{"compound": "Ba2Mg6In", "space_group": "C2/m", "method": "DFT (r2SCAN)", "g(EF) [per eV per atom]": 0.53}
{"compound": "YPdPtIn", "space_group": "P-3m1", "method": "DFT (r2SCAN)", "g(EF) [per eV per atom]": 0.55}
{"compound": "BaCa3Au4", "space_group": "P4/mmm", "method": "DFT (r2SCAN)", "g(EF) [per eV per atom]": 0.65}
{"compound": "Nb2FeCo9", "space_group": "P4/mmm", "method": "DFT (r2SCAN)", "g(EF) [per eV per atom]": 0.47}